DFT results

formula & symmetry & system & functional & remark & result & lab value \\
\hline
Mn$_{3}$Cs$_{2}$S$_{4}$ & Ibam & Fe replacing Mn (site 1 of 2), 16.7% Fe doping & DFT (PBEsol) & not the ground state & lattice parameter along the a axis 5.887 Å; lattice parameter b 11.13 Å; lattice constant c 13.86 Å; average bond length at the dopant site (4 nearest neighbors) 2.307 Å; lattice volume change on a per-atom basis -3.974 % & - \\
ScGa$_{2}$YN$_{4}$ & P$\bar{4}$2m & - & DFT (PBEsol) & - & lattice parameter along the a axis 4.778 Å; lattice constant c 4.767 Å; ρ 5.024 g cm⁻³; mean nearest-neighbour distance 2.035 Å; mean bond length at the Y site for 4-fold coordination 2.198 Å & - \\
SnCuO$_{2}$ & P4/nmm & (100) face, 5.7 Å thick film & SevenNet-l3i5 (machine-learned potential) & - & E$_{surf}$ 0.51 J m-2 & - \\
PbAu$_{2}$Na$_{2}$Ge & Cm & - & DFT (PBE) & without LO-TO splitting & highest-frequency Γ mode without LO–TO splitting 177 1/cm & - \\
ordered Na$_{1.5}$Li$_{1.5}$Sb & P3m1 & (11$\bar{2}$0) face, 7.6 Å thick film & DFT (PBE) & - & E$_{surf}$ 0.35 J m-2 & - \\
CoFe$_{4}$ & C2/m & (001) face, 10.3 Å thick film & WC & doubtful & N(E) within ~0.2 eV of E$_{F}$ 2.092 states/eV per atom & - \\
ordered Ge$_{0.9}$Si$_{0.1}$ & R3m & neutral Ge monovacancy (site 5 of 9), supercell of 40 atoms, under silicon-rich conditions & PET-OMAD-S (machine-learned potential) & - & formation energy E$_{f}$ 2.08 eV & - \\
B2 FeRh & Pm-3m & (110) surface, 10.5 Å film & r2SCAN meta-GGA & - & net magnetic moment μ 2.19 Bohr magnetons per atom & - \\
ordered AlAs$_{0.5}$P$_{0.5}$ & P$\bar{4}$m2 & - & GFN1-xTB (tight binding) & - & cell volume per atom 21.4 Å³ per atom & - \\
ordered ScSbSe$_{0.25}$S$_{1.25}$Te$_{1.5}$ & - & 2D form & r2SCAN meta-GGA & doubtful & ionisation energy 5.68 eV & - \\
La2SSe2 & P-6m2 & (11-20) surface, 4.6 Å film & DFT (PBE) & - & computed band gap 1.16 eV & - \\
SnVS$_{4}$ & C2/m & 2D form, 2 monolayers & DFT-LDA & - & N(E) within ~0.2 eV of E$_{F}$ 0.447 states/eV per atom; spin polarization near the Fermi level 46.32 %; largest single-site spin moment (m$_{max}$) 0.603 Bohr magnetons & - \\
SrBaOI$_{2}$ & Ima2 & - & DFT (PBE) & - & cell volume per atom 35.4 Å³ per atom & - \\
ordered Zr$_{0.5}$Ti$_{0.5}$Si$_{0.5}$Ge$_{0.5}$ & Pm & - & DFT (PBEsol) & - & lattice parameter along the a axis 5.199 Å; lattice parameter b 3.724 Å; lattice constant c 13.61 Å & - \\
HfSiSe & Pmmn & neutral Se vacancy, under -1% of biaxial strain in the (100) plane, 24-atom cell & DFT (PBEsol) & doubtful: the result may have an error that comes from the set-up or the analysis & average nearest-neighbor outward relaxation at the defect site -0.023 Å & - \\
GaBiO$_{3}$ & R32 & - & DFT (PBE) & - & enthalpy of formation -1.35 eV per atom & - \\
In2AlN2As & Pm & Se substituting for N (site 1 of 4), 25% Se & DFT (PBEsol) & - & lattice parameter along the a axis 6.562 Å; lattice parameter b 3.760 Å; lattice constant c 9.462 Å; average bond length at the dopant site (4 nearest neighbors) 2.581 Å; lattice volume change on a per-atom basis 14.98 % & - \\
SnNaP & P6$_{3}$mc & Al replacing Sn, substitution level 1/8 & DFT (PBE) & - & substitutional energy 0.20 eV & - \\
GeHf3Sn2N8 & Pm & - & HSE06 hybrid DFT & - & computed band gap 2.17 eV & - \\
InGaSeTe & R3m & - & PBE+D3(BJ) & - & lattice parameter along the a axis 4.041 Å; lattice constant c 24.77 Å & - \\
ordered Hf$_{2.5}$Zr$_{0.5}$SiO$_{8}$ & I$\bar{4}$m2 & - & r2SCAN meta-GGA & - & mixing enthalpy with respect to P$\bar{4}$3m Zr$_{3}$SiO$_{8}$ and P$\bar{4}$3m Hf$_{3}$SiO$_{8}$ 0.456 meV atom⁻¹ & - \\
hexagonal tungsten mononitride & P$\bar{6}$m2 & - & rev-vdW-DF2 & - & N(E) within ~0.2 eV of E$_{F}$ 0.500 states/eV per atom; average v$_{F}$ 7.179 10⁵ m/s & - \\
InN & F-43m & (110) surface, 7.1 Å film & WC & - & ionisation energy 5.32 eV & - \\
ordered SnS$_{1.5}$Se$_{0.5}$ & P$\bar{1}$ & neutral antisite S on the Sn sublattice (site 3 of 3), 24-atom supercell & PBE+D3(BJ) & - & average nearest-neighbor outward relaxation at the defect site -0.032 Å; maximum change in position of a host atom 0.353 Å & - \\
CsK3Pb2O6 & Pm & - & SevenNet-0 (machine-learned potential) & - & maximum zone-centre phonon frequency ω$_{max}$ of the modelled cell 547.3 1/cm & - \\
Cu2Sb-type manganese aluminum germanide & - & - & DFT (PBEsol) & - & net magnetic moment μ 0.58 Bohr magnetons per atom & saturation moment per atom 0.567 μB (Cu2Sb type, spontaneous moment) \\
LuAl2GaO6 & Cm & - & MACE-MPA-0+D3(BJ) (machine-learned potential) & - & Hill shear modulus 70.24 GPa; Young's modulus (Voigt–Reuss–Hill average) 184.1 GPa; maximum zone-centre phonon frequency ω$_{max}$ of the modelled cell 784.6 1/cm; mixing enthalpy with respect to Cm LuGa$_{3}$O$_{6}$ and Cm LuAl$_{3}$O$_{6}$ -0.638 meV atom⁻¹; Poisson's ratio (Hill) 0.311; longitudinal sound velocity v$_{l}$ (polycrystalline) 6.612 km/s & - \\
PbHf$_{2}$SiO$_{8}$ & I$\bar{4}$m2 & - & HSE06@PBE & - & computed band gap 3.82 eV & - \\
Y$_{2}$CH$_{2}$ & P$\bar{3}$m1 & (11$\bar{2}$0) face, 7.3 Å thick film & r2SCAN meta-GGA & doubtful: it includes the strain energy of another functional's geometry & E$_{surf}$ 1.57 J m-2 & - \\
Al3GaP4 & P-43m & - & SCAN & - & computed band gap 1.95 eV & - \\
hexagonal niobium disilicide & - & (0001) face, 8.8 Å thick film & RPBE & - & N(E) within ~0.2 eV of E$_{F}$ 0.787 states/eV per atom & - \\
delafossite CuInO2 & R-3m & Si substituting for In, 1 in 7 & DFT (PBE) & doubtful & substitutional energy -1.52 eV & - \\